formula; symmetry; system; theory; remark; result; expt.
ZrO₂ (polar orthorhombic, No. 29) doped with Ga and Nb on 6.25% and 6.25% of the cation sites respectively; -; zero pressure, one Zr₂₈Ga₂Nb₂O₆₄ SQS; hybrid DFT (HSE06); not checked against measurements; "cell length a 5.282 angstrom; lattice constant b 5.027 angstrom; unit-cell dimension along the c axis 5.063 angstrom"; -
wurtzite BeO; -; stress-free; r2SCAN+rVV10; -; "cell length a 2.687 angstrom; unit-cell dimension along the c axis 4.365 angstrom"; -
N-substituted o-Hf₀.₅Zr₀.₅O₂ (Pca2₁, polar) with N on 6.25% of anion sites and compensating vacancies on 3.12% of O sites; -; zero pressure, one Hf₁₆Zr₁₆O₅₈N₄ SQS; hybrid DFT (HSE06); not checked against measurements; "cell length a 5.217 angstrom; lattice constant b 5.068 angstrom; unit-cell dimension along the c axis 5.086 angstrom"; -
perovskite SrTiO₃ with 1 Ti replaced by Zr in a supercell of 4 formula units; -; (111)-oriented P1 film, misfit strain um = 0%, pseudocubic lattice vectors ordered a ≤ b ≤ c; DFT-PBEsol; "not checked against measurements; for one orientation of the dopants"; "a-axis length 3.936 angstrom; lattice parameter b 3.936 angstrom; length of lattice vector c 3.972 angstrom; volume per f.u. 61.55 Å^3; mean bridging-anion bond angle between neighbouring octahedra 165.5 deg; largest departure of a unit-cell angle from 90° 0.3 deg"; -
perovskite-phase SrTiO₃ with Y occupying 4 of the Sr sites and Al occupying 4 of the Ti sites in 8 formula units; -; one SQS supercell relaxed to zero stress, P1 symmetry, pseudocubic a ≤ b ≤ c; r2SCAN+rVV10; not checked against measurements; "a-axis length 3.781 angstrom; lattice parameter b 3.791 angstrom; length of lattice vector c 3.803 angstrom; volume per f.u. 54.51 Å^3; mean bridging-anion bond angle between neighbouring octahedra 159.4 deg; largest departure of a unit-cell angle from 90° 0.4 deg"; -
GaN:Sc (33.3 cat%), layered hexagonal structure with the layers fixed flat; -; lattice-matched in plane to wurtzite (0001), biaxially strained by 0%, one SQS supercell (Ga₃₂Sc₁₆N₄₈); r2SCAN+rVV10; not checked against measurements; "cell length a 3.299 angstrom; unit-cell dimension along the c axis 4.829 angstrom"; -
Hf₀.₅Zr₀.₅O₂ (polar orthorhombic, No. 29) doped with Ca and W on 6.25% and 6.25% of the cation sites respectively; -; zero pressure, one Hf₁₄Zr₁₄Ca₂W₂O₆₄ SQS; DFT (LDA); not checked against measurements; "cell length a 5.197 angstrom; lattice constant b 5.003 angstrom; unit-cell dimension along the c axis 5.024 angstrom"; -
YScO₃ (perovskite); -; stress-free Pnma crystal, a ≤ b ≤ c along the pseudocubic cell edges; DFT-PBEsol; -; "a-axis length 3.917 angstrom; lattice parameter b 3.917 angstrom; length of lattice vector c 3.935 angstrom; volume per f.u. 60.29 Å^3"; -
wurtzite AlN with Sc on 41.7% of the cation sites; -; (0001) film at +2% biaxial strain, one quasi-random Al28Sc20N48 cell; DFT-PBEsol; not checked against measurements; "cell length a 3.385 angstrom; unit-cell dimension along the c axis 4.705 angstrom"; -
wz-Ga₀.₇₅Sc₀.₂₅N with a cation-site B concentration of 4.17%; -; zero pressure, one Ga₃₄Sc₁₂B₂N₄₈ SQS; DFT (r2SCAN); not checked against measurements; "cell length a 3.249 angstrom; unit-cell dimension along the c axis 5.159 angstrom"; -
polar o-ZrO₂ with 6.25% of the cations replaced by Gd and 1.56% of the O sites left vacant as compensation; -; (001) thin film under 0% biaxial strain, one quasirandom Zr₃₀Gd₂O₆₃ supercell; DFT (r2SCAN); not checked against measurements; "cell length a 5.292 angstrom; lattice constant b 5.099 angstrom; unit-cell dimension along the c axis 5.139 angstrom"; -
cubic zinc-blende AlN with 4.17% of the cations substituted by Zn and 4.17% by Zr; -; zero pressure, one Al₄₄Zn₂Zr₂N₄₈ SQS; DFT (r2SCAN); not checked against measurements; cell length a 4.406 angstrom; -
Si-doped o-ZrO₂ (Pca2₁) at 12.5% of the cation sites, with the dopants layered in successive adjacent cation planes perpendicular to a; -; unstrained Zr₂₈Si₄O₆₄ supercell; DFT (r2SCAN); not checked against measurements; "cell length a 5.221 angstrom; lattice constant b 5.027 angstrom; unit-cell dimension along the c axis 5.073 angstrom"; -
zincblende Al₀.₇₅Sc₀.₂₅N with 2.08% Gd cation substitution; -; zero pressure, one Al₃₅Sc₁₂GdN₄₈ SQS; DFT (r2SCAN); not checked against measurements; cell length a 4.516 angstrom; -
polar o-ZrO₂ with 6.25% of the cations replaced by La and 1.56% of the O sites left vacant as compensation; -; (001) thin film under +2% biaxial strain, one quasirandom Zr₃₀La₂O₆₃ supercell; r2SCAN+rVV10; not checked against measurements; "cell length a 5.406 angstrom; lattice constant b 5.188 angstrom; unit-cell dimension along the c axis 5.070 angstrom"; -
wz-Al₀.₇₅Sc₀.₂₅N with a cation-site Y concentration of 12.5%; -; zero pressure, one Al₃₀Sc₁₂Y₆N₄₈ SQS; DFT-PBEsol; not checked against measurements; "cell length a 3.328 angstrom; unit-cell dimension along the c axis 5.002 angstrom"; -
polar o-ZrO₂ with 3.12% of the cations replaced by Sr and 1.56% of the O sites left vacant as compensation; -; (001) thin film under +1% biaxial strain, one quasirandom Zr₃₁SrO₆₃ supercell; DFT-PBEsol; not checked against measurements; "cell length a 5.319 angstrom; lattice constant b 5.106 angstrom; unit-cell dimension along the c axis 5.062 angstrom"; -
Al₃Ir; P6₃/mmc, #194; -; DFT (r2SCAN); the lattice has imaginary phonons at 295 K in one or more functionals; "cell length a 4.2718 angstrom; length of lattice vector c 7.7455 angstrom"; c = 7.756 Å (Na3As type)
Al₀.₆₇Sc₀.₃₃N (wurtzite), O content 6.25% of anion sites, compensating cation vacancies 2.08% of cation sites; -; zero pressure, one Al₃₁Sc₁₆N₄₅O₃ SQS; DFT (r2SCAN); not checked against measurements; "cell length a 3.265 angstrom; unit-cell dimension along the c axis 5.016 angstrom"; -
ZnO:Sr (33.3 cat%), layered hexagonal structure with the layers fixed flat; -; zero pressure, one Zn₃₂Sr₁₆O₄₈ SQS; r2SCAN+rVV10; not checked against measurements; "cell length a 3.625 angstrom; unit-cell dimension along the c axis 4.864 angstrom"; -
AgNbO₃ (perovskite); -; equilibrium P21/c lattice, pseudocubic axes a, b, c from shortest to longest; DFT-PBEsol; -; "a-axis length 3.898 angstrom; lattice parameter b 3.898 angstrom; length of lattice vector c 3.955 angstrom; volume per f.u. 60.05 Å^3"; -
cubic rocksalt (B1) AlN with 33.3% indium substitution on the cation sublattice; -; zero pressure, one Al₃₂In₁₆N₄₈ SQS; DFT (r2SCAN); not checked against measurements; cell length a 4.291 angstrom; -
ScAg₂; I4/mmm, #139; -; RPBE; -; "cell length a 3.612 angstrom; length of lattice vector c 9.088 angstrom"; a = 3.519, c = 8.992 Å (MoSi2 type)
o-HfO₂ (Pca21) with 6.25 cation % Sr filled layer by layer into adjacent cation planes stacked along [001] and compensating vacancies at 3.12% of the O positions; -; unstrained Hf₃₀Sr₂O₆₂ supercell; DFT-PBEsol; not checked against measurements; "cell length a 5.237 angstrom; lattice constant b 5.038 angstrom; unit-cell dimension along the c axis 5.093 angstrom"; -
ZrO₂ (polar orthorhombic, No. 29) doped with In and Nb on 6.25% and 6.25% of the cation sites respectively; -; zero pressure, one Zr₂₈In₂Nb₂O₆₄ SQS; DFT (r2SCAN); not checked against measurements; "cell length a 5.288 angstrom; lattice constant b 5.063 angstrom; unit-cell dimension along the c axis 5.096 angstrom"; -
Ga₀.₇₅Sc₀.₂₅N:La (16.7 cat%), layered hexagonal structure with the layers fixed flat; -; zero pressure, one Ga₂₈Sc₁₂La₈N₄₈ SQS; DFT (LDA); not checked against measurements; "cell length a 3.535 angstrom; unit-cell dimension along the c axis 4.718 angstrom"; -
purple plague; Fm-3m, #225; C1 (fluorite) crystal structure; DFT-PBEsol; -; cell length a 6.003 angstrom; a = 6 Å (fluorite, 298 K)
wz-Al₀.₇₅Sc₀.₂₅N with a cation-site Gd concentration of 8.33%; -; zero pressure, one Al₃₂Sc₁₂Gd₄N₄₈ SQS; hybrid DFT (HSE06); not checked against measurements; "cell length a 3.287 angstrom; unit-cell dimension along the c axis 5.049 angstrom"; -
wurtzite AlN with Y on 16.7% of the cation sites; -; stress-free, one quasi-random Al40Y8N48 cell; DFT-PBEsol; not checked against measurements; "cell length a 3.230 angstrom; unit-cell dimension along the c axis 5.072 angstrom"; -
perovskite SrTiO₃ with 3 Sr replaced by Ba in a supercell of 4 formula units; -; lowest arrangement found, (110) film at +2% biaxial strain, space group Pm, pseudocubic axes a ≤ b; r2SCAN+rVV10; "not checked against measurements; for one orientation of the dopants"; "a-axis length 4.000 angstrom; lattice parameter b 4.000 angstrom; length of lattice vector c 4.058 angstrom; volume per f.u. 64.90 Å^3; mean bridging-anion bond angle between neighbouring octahedra 170.9 deg; largest departure of a unit-cell angle from 90° 1.7 deg"; -
rock salt Al0.75Sc0.25N with Be on 4.17% of the cation sites and O on 4.17% of the anion sites; -; stress-free, one quasi-random Al34Sc12Be2N46O2 cell; r2SCAN+rVV10; not checked against measurements; cell length a 4.168 angstrom; -
cubic rocksalt (B1) Al₀.₈₃Sc₀.₁₇N with 4.17% yttrium substitution on the cation sublattice; -; zero pressure, one Al₃₈Sc₈Y₂N₄₈ SQS; DFT-PBEsol; not checked against measurements; cell length a 4.178 angstrom; -